First-principles data

| Formula | Space group | Case | Functional | Remark | Energy of formation [eV per atom] |
|---|---|---|---|---|---|
| V5CrPd2 | P-4m2 | - | r2SCAN | doubtful | -0.11 |
| Sb6S2Se2Te5 | #12 | isolated sheet, 1-layer | rVV10 | - | -0.11 |
| Ta3Ni2 | #139 | - | HSE06 | doubtful: it includes the strain energy of another functional's geometry | -0.17 |
| MgZnSSe | #8 | - | AM05 | doubtful: it includes the strain energy of another functional's geometry | -0.96 |
| Mg9Si5 | P63/m | - | TM | - | -0.14 |
| Ti2PBi | #194 | - | PBEsol | - | -0.84 |
| Ga6PAs5 | #8 | - | SevenNet-0 (machine-learned potential) | - | -0.36 |
| Hf3ZrCo4Zn2 | #5 | - | WC | doubtful: it includes the strain energy of another functional's geometry | -0.40 |
| K2TlBr3 | #71 | - | PBEsol | - | -1.54 |
| TaNi3 | #194 | - | r2SCAN | - | -0.32 |
| CaTa3O8 | #8 | - | mBEEF | doubtful: it includes the strain energy of another functional's geometry | -3.01 |
| Sr2Cu3S4O | #44 | - | r2SCAN | - | -1.08 |